Computed values

Task: estimate the the study of adsorption in HSE06 (starting from r2SCAN's structures) result for the (111) surface of Cu3Sn (space group Pm-3m).
Answer: HSE06 ΔE_ads(S) -0.47 eV

Task: estimate the hybrid DFT (HSE06) result for monoclinic Y4C7 (space group #14).
Answer: theoretical band gap E_g 1.18 eV

Task: estimate the r2SCAN+D4 result for rhombohedral Sb7P(10-14) surface (space group #160).
Answer: surface energy 0.32 J m-2

Task: estimate the DFT (r2SCAN) result for Hf3TiB8O20 (space group P1).
Answer: magnetic moment per atom 0.00 μB/atom

Q: What does DFT (r2SCAN) give for tetragonal TiTaC (space group #109)?
A: The V/N is 13.8 Å3/atom.

Task: estimate the r2SCAN+rVV10 result for AgInF6 (space group R-3).
Answer: formation energy from the elements -1.97 eV per atom

Task: estimate the hybrid DFT (HSE06) result for monoclinic Mg2ZnS3 (space group #9).
Answer: theoretical band gap E_g 4.16 eV

Q: What does DFT (r2SCAN) give for Nb3Cu2Pb2 (space group P4/mmm)?
A: The V/N is 20.6 Å3/atom.

Q: What does r2SCANh give for triclinic TlAg16Al15Te8S24 (space group #1)?
A: The magnetic moment per atom is 0.00 μB/atom.

Task: estimate the r2SCAN+rVV10 result for tetragonal TlAsO4 (space group #141).
Answer: formation energy from the elements -1.13 eV per atom

Q: What does DFT (r2SCAN) give for orthorhombic ordered Mg0.5Zn0.5O (space group #33)?
A: The optical dielectric constant calculated with r2SCAN is 3.38.

Q: What does r2SCAN+rVV10 give for trigonal YCuTe2 (space group #156)?
A: The V/N is 27.8 Å3/atom.

Q: What does r2SCAN+rVV10 give for tetragonal Cu6Al5IrTe12 (space group #82)?
A: The formation energy from the elements is -0.28 eV per atom.

Task: estimate the DFT (r2SCAN) result for triclinic Ba7Ir2O14 (space group #1).
Answer: theoretical E_g^dir 0.18 eV

Q: What does r2SCANh give for Cs2Cd2O3 (space group P21/m)?
A: The magnetic moment per atom is 0.00 μB/atom.

Q: What does DFT (r2SCAN) give for orthorhombic YCu3Al2 (space group #65)?
A: The bulk modulus K is 114 GPa.